Calculated properties

1. (11-20)-oriented KGeVCl6 surface [P312], 13.0 Å thick film: LDA conduction band minimum below the vacuum level 5.2 eV